DFT results

surface reaction Ir(CO)2_ads → Ir(CO)_ads + CO_ads over Ir(111) by r2SCAN+rVV10//rev-vdW-DF2 (remark: the same calculation in rev-vdW-DF2 missed its lab check) → activation barrier from the adsorbed reactant 0.22 eV
amorphous SiO2 with 4.1 OH per nm², reaction O-H* + O-Hf(NEtMe)3* → (O)2Hf(NEtMe)2* + HNEtMe (later ligand exchange; following O-H* + Hf(NEtMe)4 → O-Hf(NEtMe)3* + HNEtMe; the grafted Hf is bonded to one O of the surface), 1.45 nm² cell by r2SCAN+rVV10 (remark: one patch of a glass that a learned potential made) → Bader charge of the reacting O atom at the transition state -1.55 e, Bader charge of the reacting H atom at the transition state 0.57 e, Bader charge of the reacting Hf atom at the transition state 2.46 e, Bader charge of the reacting N atom at the transition state -1.26 e
slab model of the orthorhombic Pca21 HfO2 (101) surface (free-standing, 8 cation layers), c-axis polarization, per 36 Å² cell: 2 extra OH⁻ on the positive side, 2 extra H⁺ on the negative side by HSE06 on r2SCAN+rVV10 geometries (remark: not checked against measurements; includes the effect of the field from its faces' net charge) → excess energy per surface area (mean of both faces, relative to the crystal and free H2O at 0 K) 1.101 J/m², energy relative to the bulk monoclinic (P21/c) phase and free H2O at 0 K 385.0 meV per cation, energy change from the bare film (per pair of charges put on the faces, taking up H2O, negative if favorable) -1.868 eV
TaHF4⁺(g) dissociating from its rearranged geometry to TaHF3⁺(g) and F(g) by ωB97M-V//ωB97X-D3(BJ) (remark: not checked against measurements) → dissociation energy at 0 K 3.57 eV
the gas-phase dissociative electron attachment e⁻ + Si(O)HBr → Si(O)H + Br⁻ by PBE0-D3(BJ)//ωB97X-D3(BJ) (remark: not checked against measurements) → thermochemical threshold energy at 0 K 0.46 eV
amorphous In-Ga oxide (In:Ga = 3:1), O atom (bonded to 2 In and 1 Ga; 2.76 Å from the defect) at an O vacancy holding one H (charge +1; as H on metal; the missing O was bonded to 1 In and 2 Ga; nearest metals Ga at 1.7 Å, In at 2.2 Å, Ga at 2.4 Å, Ga at 2.7 Å and Ga at 3.5 Å) by r²SCAN (remark: not checked against measurements; a learned potential made the glass; without the cell's charged background, about 0.2 eV higher per unit of positive charge; with the core hole its sign may differ) → initial-state O 1s binding-energy shift (relative to its element's mean in the defect-free film) 0.04 eV, initial-state O 1s binding-energy shift (relative to the same atom without the defect) 0.28 eV
bare monoclinic ZrO2(-111), reaction Zr* + HfCl4(g) → [1 Hf in Zr's place]* + ZrCl4(g) at a top Zr atom (originally bonded to 6 O), 1.33 nm² cell by HSE06-D3(BJ)//r2SCAN+rVV10 (remark: not checked against measurements) → reaction energy of the conversion 0.06 eV
gas-phase ion-pair formation e⁻ + SiMe2I → SiMeI⁺ + CH3⁻ + e⁻ by CCSD(T)//ωB97X-D3(BJ) (remark: not checked against measurements) → thermochemical threshold energy at 0 K 10.62 eV
Co(SiH3)(CO)4 → Co(CO)4 + SiH3 (gas phase) by PBE0-D3(BJ)//ωB97X-D3(BJ) (remark: not checked against measurements; the double hybrid and the other functionals disagree) → bond dissociation energy at 0 K 2.30 eV
CoSi2(111) (bare, Si-Co-Si termination), I atom (bonded to Si, and to Co of the surface) of intact adsorbed SiH2I2, surface coverage 0.91 nm⁻² by RPBE ΔSCF on r2SCAN+rVV10 geometries (remark: not checked against measurements; at best metastable, as a reacted form is lower) → core-level I 3d5/2 binding-energy shift (relative to I bonded to Si in gaseous SiH2I2, after adding the adsorbate-free surface's work function) -1.08 eV
Cu2O(100) model of the Cu native oxide, with 5.6 bridging OH sites per nm², reaction Ru(cymene)(chd) → C16H21Ru* + H* (by C-H scission; Ru(cymene)(chd) = (1,3-cyclohexadiene)(p-cymene)ruthenium), A = 1.43 nm² per cell by rev-vdW-DF2//r2SCAN+rVV10 (remark: r2SCAN+rVV10 missed its lab check on barriers; a lower path may exist; crowded by its periodic images) → activation barrier (from the adsorbed state) 1.53 eV
Al0.75Sc0.25N in the flat-layer P6_3/mmc-type hexagonal structure (planarity imposed), 8.33% of cation sites occupied by La, wz (0001) in-plane lattice, ε∥ = -2%, 1 SQS, Al32Sc12La4N48 by HSE06 on r2SCAN+rVV10 geometries (remark: this method missed its lab check) → calculated band gap (counting any defect levels) 2.72 eV
Ru(0001) substrate with a pseudomorphic Cu coating by PBEsol (remark: the same calculation in r2SCAN+rVV10 missed its lab check on wetting) → energy per atom to add monolayer 1 from the unstrained bulk metal (negative if it wets) -0.22 eV, energy per atom to add monolayer 2 from the unstrained bulk metal 0.05 eV, energy per atom to add monolayer 3 from the unstrained bulk metal 0.07 eV, change in surface energy from the first monolayer, against the bulk metal -0.56 J/m², binding energy per atom of the first monolayer against free atoms (positive if bound) 4.30 eV, energy per atom to bury the first monolayer under the substrate's top layer 0.96 eV
amorphous In-Zn oxide (In:Zn = 2:1), In atom (neighbours O at 2.10, 2.13, 2.15, 2.17, 2.27 and 2.62 Å; nearest metal Zn at 2.76 Å), defect-free, quenched sample 1 by r²SCAN (remark: not checked against measurements; a learned potential made the glass) → initial-state In 1s binding-energy shift (relative to its element's mean in the defect-free film) -0.03 eV
a free-standing (010) film of 6 cation layers cut from polar orthorhombic (Pca21) Hf0.5Zr0.5O2, polar axis c, Hf and Zr in alternate planes, with 1 × (O added as a peroxide) on each face per 27 Å² cell by r2SCAN+rVV10 (remark: not checked against measurements; rough) → energy of a triplet state above the singlet 3.9 eV
the gas-phase reaction Zr(OMe)4(OH2) → Zr(OMe)4 + H2O by a collision-limit estimate on ωB97M-V//PBE0-D3(BJ) (remark: not checked against measurements) → log10 of an upper bound on the high-pressure rate constant in s⁻¹ (200 °C) 12.1, log10 of an upper bound on the high-pressure rate constant in s⁻¹ (300 °C) 12.8
amorphous 1:3:6 indium-gallium-zinc oxide, Zn atom (neighbours O at 1.92, 1.98, 2.15, 2.22 and 2.30 Å; nearest metal Ga at 2.80 Å; 3.67 Å from the defect) at interstitial H (charge +1; as a hydroxyl; nearest metals Zn at 2.4 Å, Ga at 2.4 Å, Ga at 2.5 Å, Ga at 2.5 Å and Zn at 2.6 Å) by HSE06 ΔSCF on r2SCAN geometries (remark: not checked against measurements; a learned potential made the glass; includes a lasting rearrangement of the glass; without the cell's charged background, about 0.2 eV higher per unit of positive charge) → core-level Zn 2p binding-energy shift (relative to its element's mean in the defect-free film) -0.24 eV
interstitial hydrogen in amorphous indium gallium zinc oxide (In:Ga:Zn = 1:4:1), 174-atom model no. 1, EF = E_CBM, chemical potential from ½H2 by HSE06 (relaxed in HSE06) (remark: a learned potential made the glass; the activation energy is too high, to judge by measurements) → lowest formation energy plus long-range migration barrier (charge +1) 0.76 eV
interstitial O near the interface of amorphous Al2O3 on amorphous InGaZn4O7, 5.4 Å into the amorphous Al2O3 from interface 2, bonded to 1 O at charge +2, bonded to 4 Al at charge -2 by TASK (remark: one site in one model; the glass itself may hold the carrier; the defect moves or rebonds away from this site; not converged with the cell's size; its depth differs with its charge; the same calculation in HSE06 missed its lab check) → transition level above valence band of amorphous InGaZn4O7 (0/-2) 0.74 eV
TiO2:Sn (rutile, 1 Sn_Ti in 8 f.u.), (001) film at +2% biaxial strain, space group P1, the ideal rutile cell's axes a ≤ b, single domain at 0 K and fixed strain by r2SCAN+rVV10 with PBEsol's Born charges and ε∞ (remark: this method missed its lab check; functionals disagree on whether it's polar; the cell is polar, so this may be a frozen ferroelectric's response; undoped rutile TiO2 comes out much too soft) → lowest principal static permittivity 134, middle principal static permittivity 208, highest principal static permittivity 378
gas-phase reaction WCp2H2 + NH3 → WCp2H(NH2) + H2 by transition-state theory on ωB97M(2)//PBE0-D3(BJ) (remark: not checked against measurements; the barrier from the reactants' complex may be much higher) → log10 of the rate per molecule in s⁻¹ under 100 Pa of the co-reactant (200 °C) -25.7, log10 of the rate per molecule in s⁻¹ under 100 Pa of the co-reactant (300 °C) -20.6, log10 of the rate per molecule in s⁻¹ under 100 Pa of the co-reactant (400 °C) -17.1
porous organosilicate glass (SiCOH) with two methyl groups to three Si (modelled as Si27C18O45H54), one triplet O2 molecule, at one cell's bottleneck, centred 2.79 Å from the nearest atom of the undisturbed glass, closest contact O to H 2.81 Å by transition-state theory on r2SCAN+rVV10 (remark: not checked against measurements; the glass is a bond-switching model; the search can miss sites where the gas takes an electron or reacts; may be far too high, as there is hardly a barrier; the top is approximate, as no saddle converged; uncertain by an order of magnitude or more; a real film may be far more permeable) → log10 of the permeability in mol/(m s Pa) (that cell's, dilute gas, 25 °C) -10.9, log10 of the permeability in mol/(m s Pa) (that cell's, dilute gas, 200 °C) -11.4, log10 of the permeability in mol/(m s Pa) (that cell's, dilute gas, 400 °C) -11.6
neutral Al atom interacting with a neutral Ar atom in vacuum, ΔE = E_pair − ΣE_atom, lowest electronic state identified by scalar-relativistic Hartree-Fock (remark: not checked against measurements) → interaction energy (1.5 Å apart) 11.89 eV, interaction energy (1.6 Å apart) 8.350 eV, interaction energy (1.8 Å apart) 4.361 eV, interaction energy (2 Å apart) 2.467 eV, interaction energy (2.2 Å apart) 1.484 eV, interaction energy (2.4 Å apart) 0.922 eV
amorphous indium-zinc oxide (1:1 In:Zn), O atom (bonded to 2 In and 2 Zn; 3.27 Å from the defect) (the higher in coupling of 2 such) at an O vacancy holding one H (charge +1; as H on metal; the missing O was bonded to 3 In and 1 Zn; nearest metals In at 2.0 Å, In at 2.3 Å, In at 2.5 Å, Zn at 2.6 Å and Zn at 2.6 Å) by r²SCAN (remark: such values missed their lab check; a learned potential made the glass) → quadrupole coupling C_Q of ¹⁷O 2.63 MHz, field-gradient asymmetry η 0.33